Relaxed structures from a DFT study of Na on Cd's site at the Te core of the 30° Shockley partial in CdTe (F-43m)

They can include metastable forms and reference structures, such as a clean host or a free molecule. Learned potentials proposed many of the starting structures, and made any amorphous part.

The defect in the dipole's cell (Cd287NaTe288, net moment 1 μB), relaxed in r2SCAN:
576
Lattice="24.8616 -22.7179 1.0841 23.4425 22.7179 -1.3517 0 0 18.5481" pbc="T T T"
Cd 33.171 11.844 -0.662
Cd 17.102 11.781 -0.557
Te 17.133 14.643 -0.553
Te 27.878 7.08 -0.455
Cd 22.474 7.99 -0.452
Cd 30.534 8.049 -0.528
Te 22.476 10.838 -0.489
Te 30.51 10.873 -0.547
Cd 25.15 11.794 -0.487
Te 25.175 14.634 -0.459
Cd 19.825 15.564 -0.472
Cd 27.852 15.601 -0.498
Cd 27.946 4.25 -0.36
Te 19.89 18.415 -0.388
Te 27.904 18.434 -0.408
Cd 22.587 19.376 -0.367
Te 30.867 -0.507 -0.135
Cd 25.486 0.463 -0.145
Cd 33.478 0.514 -0.136
Te 20.348 -4.256 0.123
Cd 23.009 -3.315 0.051
Cd 31.098 -3.347 0.103
Te 36.621 -4.2 0.2
Cd 36.6 -7.088 0.318
Cd 14.971 -3.336 0.348
Te 17.763 -8.041 0.35
Cd 12.399 -7.132 0.618
Cd 39.332 -3.384 0.607
Te 9.72 -8.06 0.744
Te 12.345 -4.331 0.733
Cd 7.147 -3.321 0.877
Te 39.594 -0.504 0.913
Te 47.606 -0.498 0.858
Cd 44.957 0.465 0.919
Te 7.288 -0.492 1.047
Cd 4.647 0.497 1.094
Te 4.847 3.326 1.338
Cd 7.571 4.236 1.309
Cd 39.953 4.372 1.324
Te 7.672 7.1 1.434
Te 39.932 7.173 1.408
Cd 10.391 8.029 1.516
Cd 37.231 0.755 1.566
Te 37.251 3.51 1.638
Cd 34.535 8.12 1.63
Te 34.531 10.929 1.649
Cd 13.069 11.799 1.635
Te 15.768 7.06 1.717
Te 13.283 3.119 1.819
Te 31.897 7.109 1.787
Cd 18.439 7.986 1.816
Te 18.451 10.845 1.77
Te 26.498 10.855 1.831
Cd 21.13 11.779 1.827
Cd 29.167 11.82 1.778
Te 21.161 14.629 1.847
Te 29.175 14.648 1.816
Te 21.244 3.294 1.929
Cd 15.846 4.197 1.876
Cd 31.93 4.29 1.868
Te 23.849 7.068 1.873
Cd 26.515 8.019 1.861
Cd 23.844 15.583 1.863
Te 23.904 18.425 1.947
Cd 26.59 19.403 1.919
Te 29.304 3.29 1.964
Cd 23.912 4.227 1.964
Te 18.738 -0.482 2.148
Cd 21.406 0.461 2.133
Te 26.856 -0.494 2.177
Te 34.864 -0.5 2.194
Cd 29.505 0.465 2.166
Cd 13.719 0.37 2.28
Cd 24.404 -18.447 2.438
Te 24.375 -4.259 2.372
Te 32.492 -4.258 2.436
Cd 18.978 -3.299 2.428
Cd 27.044 -3.328 2.364
Te 21.717 -19.424 2.513
Te 24.478 -15.611 2.524
Cd 27.171 -14.664 2.49
Te 27.182 -11.819 2.516
Cd 29.872 -10.889 2.53
Te 21.784 -8.032 2.536
Te 29.852 -8.036 2.488
Cd 24.456 -7.093 2.476
Cd 32.538 -7.122 2.545
Cd 35.183 -3.37 2.483
Cd 19.179 -14.623 2.62
Te 35.237 -11.82 2.63
Cd 21.827 -10.86 2.563
Te 16.345 -4.293 2.632
Te 19.15 -11.806 2.664
Te 37.947 -8.038 2.653
Cd 16.413 -7.107 2.675
Cd 40.645 -7.152 2.849
Cd 13.772 -10.868 2.853
Te 13.75 -8.058 2.922
Te 40.702 -4.283 2.925
Cd 43.419 -3.367 3.017
Cd 8.407 -7.105 3.081
Cd 11.1 -3.285 3.098
Te 8.433 -4.288 3.186
Te 43.6 -0.517 3.226
Cd 40.988 0.51 3.237
Te 3.29 -0.476 3.402
Te 11.191 -0.491 3.356
Cd 8.599 0.57 3.353
Cd 0.639 0.477 3.454
Te 41.185 3.314 3.625
Te 8.976 3.373 3.644
Cd 38.592 8.108 3.74
Cd 11.779 4.188 3.917
Te 11.696 7.057 3.88
Te 35.904 7.206 3.938
Cd 35.854 4.412 3.969
Cd 14.393 7.951 4.032
Te 14.405 10.834 3.967
Cd 33.179 11.854 3.98
Te 19.823 7.081 4.15
Cd 30.537 8.052 4.108
Te 30.517 10.877 4.09
Cd 17.087 11.763 4.083
Te 17.125 14.627 4.086
Cd 27.851 15.611 4.141
Te 17.282 3.288 4.203
Te 33.282 3.318 4.193
Te 27.882 7.082 4.18
Cd 22.496 8.013 4.19
Te 22.482 10.855 4.151
Cd 25.157 11.804 4.152
Te 25.175 14.642 4.179
Cd 19.817 15.556 4.167
Te 27.896 18.443 4.229
Te 25.295 3.295 4.292
Cd 19.934 4.24 4.274
Cd 27.946 4.251 4.273
Te 19.884 18.408 4.25
Cd 22.58 19.372 4.272
Te 22.822 -0.48 4.451
Te 30.865 -0.505 4.498
Cd 25.48 0.464 4.47
Cd 33.478 0.514 4.501
Cd 17.561 0.48 4.561
Cd 28.393 -18.441 4.741
Te 20.349 -4.256 4.74
Te 28.416 -4.262 4.693
Cd 23.006 -3.307 4.679
Cd 31.093 -3.344 4.738
Te 14.945 -0.529 4.692
Te 25.7 -19.406 4.759
Cd 20.43 -18.439 4.838
Te 28.494 -15.598 4.811
Cd 23.158 -14.652 4.845
Cd 31.203 -14.677 4.827
Cd 25.838 -10.876 4.831
Te 25.807 -8.035 4.796
Cd 28.486 -7.108 4.797
Te 36.62 -4.202 4.839
Te 20.475 -15.612 4.929
Te 23.156 -11.818 4.877
Te 31.212 -11.818 4.856
Cd 33.905 -10.895 4.947
Te 33.91 -8.025 4.877
Cd 20.429 -7.082 4.851
Cd 17.806 -10.869 4.99
Te 17.771 -8.053 4.981
Cd 36.598 -7.091 4.956
Cd 15.032 -3.324 4.981
Te 15.126 -11.8 5.157
Cd 39.332 -3.385 5.244
Cd 12.417 -7.109 5.262
Te 9.737 -8.05 5.389
Te 12.398 -4.305 5.379
Cd 7.133 -3.286 5.506
Te 47.594 -0.501 5.498
Te 7.249 -0.455 5.641
Te 39.597 -0.506 5.552
Cd 44.948 0.465 5.557
Cd 4.612 0.508 5.736
Cd 12.444 0.317 5.866
Te 4.888 3.338 5.956
Cd 7.622 4.256 5.97
Cd 39.952 4.37 5.959
Te 39.933 7.17 6.044
Te 7.66 7.11 6.077
Cd 37.233 0.753 6.204
Te 13.039 3.159 6.249
Cd 10.385 7.966 6.217
Te 37.25 3.508 6.275
Cd 34.537 8.12 6.267
Te 34.536 10.928 6.287
Cd 13.063 11.792 6.272
Te 15.734 6.969 6.366
Te 31.898 7.111 6.424
Te 18.431 10.812 6.407
Cd 29.174 11.826 6.414
Cd 15.745 4.071 6.458
Cd 31.931 4.291 6.504
Te 23.867 7.083 6.513
Cd 18.401 7.946 6.456
Cd 26.532 8.031 6.499
Te 26.506 10.865 6.469
Cd 21.109 11.762 6.466
Te 21.151 14.615 6.485
Te 29.178 14.654 6.451
Cd 23.833 15.576 6.501
Te 21.306 3.298 6.599
Te 29.305 3.293 6.599
Cd 23.96 4.247 6.617
Te 23.897 18.419 6.585
Cd 26.582 19.4 6.556
Te 26.85 -0.489 6.801
Te 34.863 -0.5 6.831
Cd 21.539 0.467 6.799
Cd 29.5 0.467 6.798
Te 18.908 -0.491 6.867
Te 24.371 -4.254 7.002
Cd 27.04 -3.322 6.998
Cd 24.391 -18.442 7.08
Cd 27.16 -14.653 7.126
Te 29.846 -8.03 7.124
Cd 24.452 -7.089 7.109
Te 32.488 -4.252 7.073
Cd 35.182 -3.37 7.12
Cd 19.001 -3.316 7.065
Te 21.707 -19.423 7.152
Te 24.471 -15.606 7.16
Te 27.173 -11.81 7.154
Cd 21.826 -10.856 7.198
Cd 29.861 -10.883 7.165
Te 21.78 -8.028 7.169
Cd 32.531 -7.114 7.18
Cd 19.181 -14.626 7.257
Te 35.244 -11.87 7.265
Te 19.151 -11.809 7.301
Te 37.943 -8.047 7.289
Cd 16.431 -7.11 7.309
Te 16.377 -4.308 7.279
Cd 13.776 -10.865 7.488
Cd 40.642 -7.158 7.486
Te 13.764 -8.058 7.559
Te 40.7 -4.288 7.562
Cd 8.405 -7.085 7.714
Cd 43.417 -3.369 7.655
Cd 11.082 -3.231 7.69
Te 8.424 -4.271 7.809
Te 43.602 -0.52 7.87
Cd 40.99 0.508 7.878
Te 3.272 -0.476 8.044
Cd 8.635 0.439 7.961
Cd 0.624 0.481 8.093
Te 11.218 -0.504 8.198
Te 8.919 3.292 8.303
Te 41.18 3.313 8.264
Cd 38.593 8.105 8.376
Cd 11.685 4.058 8.544
Te 11.7 6.968 8.542
Cd 35.854 4.411 8.607
Te 35.904 7.205 8.576
Te 14.398 10.82 8.6
Cd 33.183 11.862 8.613
Cd 14.376 7.94 8.664
Cd 30.545 8.059 8.747
Te 30.523 10.883 8.727
Cd 17.082 11.755 8.718
Te 17.122 14.621 8.722
Te 17.214 3.227 8.795
Te 33.282 3.32 8.831
Te 19.812 7.059 8.78
Te 27.89 7.089 8.82
Cd 22.485 8.001 8.823
Te 22.477 10.846 8.785
Cd 25.151 11.8 8.787
Te 25.174 14.64 8.815
Cd 19.814 15.553 8.804
Cd 27.85 15.61 8.775
Te 14.88 -0.581 8.936
Te 25.322 3.297 8.943
Cd 19.86 4.209 8.876
Cd 27.968 4.26 8.917
Te 19.884 18.407 8.888
Te 27.899 18.443 8.863
Cd 22.581 19.373 8.911
Te 22.883 -0.485 9.133
Te 30.858 -0.501 9.135
Cd 25.529 0.468 9.128
Cd 33.473 0.514 9.136
Cd 17.455 0.375 9.182
Te 28.411 -4.258 9.329
Cd 23.022 -3.315 9.325
Te 25.71 -19.403 9.385
Cd 28.41 -18.438 9.352
Te 28.484 -15.594 9.443
Te 25.801 -8.028 9.434
Cd 28.481 -7.104 9.435
Te 20.367 -4.262 9.391
Cd 31.089 -3.34 9.375
Cd 20.422 -18.437 9.477
Cd 31.184 -14.661 9.47
Cd 23.156 -14.647 9.485
Te 23.152 -11.813 9.516
Te 31.208 -11.807 9.488
Cd 25.833 -10.869 9.472
Te 33.909 -8.026 9.505
Cd 20.437 -7.085 9.496
Te 36.619 -4.204 9.474
Te 20.473 -15.61 9.57
Cd 17.811 -10.876 9.63
Cd 33.906 -10.894 9.562
Te 17.78 -8.061 9.62
Cd 36.598 -7.093 9.592
Cd 15.057 -3.259 9.628
Te 15.129 -11.804 9.791
Cd 12.424 -7.092 9.891
Cd 39.331 -3.387 9.882
Te 9.744 -8.043 10.015
Te 12.414 -4.298 9.974
Cd 7.135 -3.281 10.141
Te 47.606 -0.5 10.148
Te 39.595 -0.507 10.19
Cd 44.958 0.463 10.2
Te 7.228 -0.451 10.292
Cd 4.594 0.508 10.376
Te 4.862 3.339 10.588
Cd 7.586 4.265 10.604
Cd 39.952 4.371 10.6
Te 7.649 7.119 10.705
Te 39.932 7.172 10.684
Cd 37.231 0.752 10.841
Cd 10.367 7.997 10.822
Te 13.123 3.188 10.869
Te 37.251 3.508 10.913
Cd 34.538 8.123 10.904
Te 34.534 10.931 10.923
Cd 13.067 11.789 10.91
Te 15.757 7.041 11.004
Te 18.442 10.836 11.045
Cd 29.174 11.831 11.049
Cd 15.779 4.175 11.051
Cd 31.936 4.293 11.146
Te 23.861 7.082 11.147
Te 31.9 7.113 11.063
Cd 18.434 7.976 11.09
Cd 26.527 8.031 11.135
Te 26.506 10.866 11.103
Cd 21.122 11.775 11.101
Te 21.159 14.626 11.122
Te 29.185 14.66 11.084
Cd 23.841 15.583 11.137
Cd 13.588 0.326 11.199
Te 21.282 3.301 11.206
Te 29.311 3.294 11.245
Cd 23.94 4.245 11.241
Te 23.907 18.425 11.223
Cd 26.592 19.405 11.191
Cd 21.523 0.475 11.432
Cd 29.512 0.468 11.447
Te 18.893 -0.498 11.486
Te 26.865 -0.49 11.467
Te 34.86 -0.5 11.465
Cd 27.046 -3.324 11.644
Cd 24.39 -18.442 11.702
Te 24.377 -4.255 11.655
Te 32.487 -4.254 11.706
Cd 19.018 -3.316 11.714
Te 21.708 -19.424 11.784
Te 24.472 -15.606 11.797
Cd 27.162 -14.653 11.767
Te 27.174 -11.809 11.789
Cd 21.826 -10.857 11.842
Cd 29.862 -10.881 11.805
Te 21.783 -8.029 11.817
Te 29.846 -8.029 11.759
Cd 24.455 -7.09 11.756
Cd 32.532 -7.117 11.813
Cd 35.18 -3.369 11.754
Cd 19.179 -14.623 11.899
Te 19.15 -11.806 11.948
Te 35.239 -11.849 11.886
Te 37.945 -8.049 11.924
Cd 16.434 -7.125 11.943
Te 16.392 -4.318 11.896
Cd 13.777 -10.873 12.122
Cd 40.643 -7.159 12.123
Te 13.765 -8.065 12.184
Te 40.701 -4.289 12.199
Cd 8.415 -7.084 12.338
Cd 43.418 -3.371 12.293
Cd 11.129 -3.282 12.306
Te 8.449 -4.266 12.433
Te 11.189 -0.475 12.544
Te 43.601 -0.52 12.506
Cd 40.99 0.511 12.513
Cd 8.586 0.571 12.572
Te 3.307 -0.476 12.711
Cd 0.652 0.474 12.745
Te 41.186 3.314 12.902
Te 8.946 3.37 12.921
Cd 38.593 8.11 13.016
Cd 11.739 4.203 13.12
Cd 35.857 4.413 13.245
Te 11.688 7.072 13.16
Te 35.905 7.208 13.213
Te 14.405 10.839 13.243
Cd 33.179 11.861 13.25
Cd 14.386 7.958 13.322
Te 17.237 3.291 13.396
Te 19.818 7.078 13.422
Cd 30.539 8.057 13.383
Te 22.483 10.855 13.422
Te 30.518 10.882 13.363
Cd 17.088 11.763 13.362
Cd 25.158 11.806 13.424
Te 17.127 14.628 13.361
Cd 19.82 15.556 13.443
Cd 27.86 15.614 13.411
Te 33.286 3.319 13.471
Cd 19.895 4.234 13.506
Te 27.884 7.086 13.455
Cd 22.492 8.011 13.462
Te 25.182 14.646 13.451
Te 19.888 18.409 13.526
Te 27.916 18.448 13.498
Cd 22.585 19.371 13.549
Te 25.299 3.296 13.575
Cd 27.95 4.255 13.553
Te 14.947 -0.559 13.688
Te 22.845 -0.48 13.784
Te 30.868 -0.505 13.78
Cd 17.532 0.487 13.778
Cd 25.499 0.467 13.772
Cd 33.48 0.514 13.777
Te 25.689 -19.406 14.016
Cd 28.377 -18.436 13.978
Te 20.361 -4.26 14.046
Te 28.418 -4.262 13.972
Cd 23.018 -3.309 13.969
Cd 31.095 -3.344 14.014
Cd 20.431 -18.439 14.115
Te 28.492 -15.594 14.081
Cd 23.159 -14.652 14.124
Cd 31.198 -14.668 14.123
Te 31.211 -11.81 14.124
Cd 25.839 -10.875 14.113
Te 25.807 -8.035 14.076
Te 33.91 -8.023 14.138
Cd 20.433 -7.086 14.139
Cd 28.486 -7.107 14.076
Te 36.619 -4.201 14.108
Te 20.476 -15.611 14.208
Te 23.157 -11.817 14.156
Cd 33.907 -10.893 14.199
Cd 36.598 -7.089 14.225
Cd 15.042 -3.316 14.203
Cd 17.806 -10.864 14.274
Te 17.77 -8.047 14.272
Te 15.127 -11.798 14.432
Cd 12.423 -7.121 14.513
Cd 39.331 -3.384 14.516
Te 12.413 -4.315 14.601
Te 9.738 -8.042 14.651
Cd 7.155 -3.292 14.762
Te 39.595 -0.505 14.824
Te 47.602 -0.502 14.782
Cd 44.955 0.465 14.834
Te 7.362 -0.465 14.945
Cd 12.591 0.45 14.911
Cd 4.7 0.488 15.027
Te 4.833 3.326 15.201
Cd 7.545 4.247 15.234
Cd 39.956 4.373 15.236
Te 7.672 7.108 15.346
Te 39.933 7.174 15.321
Te 13.02 3.203 15.401
Cd 37.234 0.756 15.479
Cd 10.398 8.003 15.524
Cd 34.536 8.122 15.54
Cd 13.062 11.806 15.549
Te 37.253 3.511 15.551
Cd 15.684 4.082 15.634
Te 15.731 6.987 15.645
Te 34.533 10.931 15.558
Te 31.897 7.111 15.698
Cd 18.395 7.949 15.729
Te 18.439 10.817 15.682
Te 26.505 10.863 15.741
Cd 21.116 11.765 15.739
Cd 29.173 11.829 15.686
Te 29.186 14.659 15.723
Cd 31.93 4.291 15.78
Te 23.857 7.075 15.785
Cd 26.523 8.027 15.772
Te 21.159 14.618 15.759
Cd 23.841 15.578 15.774
Cd 26.599 19.398 15.828
Te 21.261 3.296 15.851
Te 29.304 3.291 15.878
Cd 23.925 4.237 15.882
Te 23.912 18.421 15.859
Te 18.815 -0.488 16.133
Te 26.856 -0.492 16.101
Te 34.867 -0.5 16.106
Cd 21.467 0.469 16.084
Cd 29.505 0.466 16.083
Te 24.378 -4.258 16.292
Te 32.492 -4.256 16.345
Cd 18.984 -3.316 16.349
Cd 27.047 -3.326 16.281
Te 21.715 -19.424 16.425
Cd 24.401 -18.446 16.352
Te 24.477 -15.61 16.435
Cd 27.168 -14.662 16.407
Te 27.181 -11.817 16.429
Cd 29.871 -10.887 16.445
Te 29.852 -8.034 16.398
Cd 24.456 -7.093 16.392
Cd 35.185 -3.37 16.393
Cd 19.181 -14.623 16.536
Te 35.239 -11.836 16.524
Cd 21.828 -10.859 16.479
Te 21.783 -8.031 16.456
Cd 32.537 -7.119 16.45
Te 16.34 -4.275 16.549
Te 19.151 -11.805 16.583
Te 37.945 -8.033 16.56
Cd 16.416 -7.086 16.586
Cd 13.774 -10.863 16.761
Te 13.753 -8.052 16.829
Cd 40.645 -7.15 16.758
Te 40.702 -4.281 16.834
Cd 43.418 -3.367 16.927
Cd 11.135 -3.301 16.936
Cd 8.417 -7.081 16.981
Te 8.45 -4.259 17.077
Te 43.6 -0.517 17.14
Cd 40.988 0.511 17.149
Te 3.31 -0.481 17.316
Te 11.387 -0.523 17.251
Cd 8.65 0.512 17.32
Cd 0.657 0.48 17.365
Te 8.818 3.289 17.532
Te 41.186 3.314 17.539
Cd 38.591 8.112 17.651
Te 11.714 7.048 17.811
Te 35.903 7.209 17.849
Cd 35.854 4.415 17.881
Cd 14.351 7.991 17.931
Te 14.42 10.867 17.874
Te 17.143 3.283 18.042
Na 11.709 3.995 17.968
Te 33.283 3.319 18.105
Cd 19.823 4.193 18.139
Te 19.801 7.048 18.052
Te 25.295 3.291 18.21
Te 14.643 -0.599 18.377
Te 22.829 -0.485 18.409
Cd 17.31 0.466 18.357
Cd 28.418 -18.452 18.635
Te 28.42 -4.265 18.608
Te 25.714 -19.405 18.662
Te 28.5 -15.606 18.719
Cd 31.206 -14.679 18.748
Cd 25.842 -10.878 18.748
Te 25.811 -8.037 18.711
Cd 28.49 -7.11 18.711
Cd 20.431 -18.44 18.752
Te 20.477 -15.612 18.844
Cd 23.161 -14.654 18.76
Te 23.16 -11.82 18.791
Te 31.218 -11.818 18.765
Cd 33.912 -10.891 18.839
Te 33.912 -8.021 18.78
Cd 20.427 -7.083 18.773
Cd 17.803 -10.859 18.905
Te 15.124 -11.795 19.068
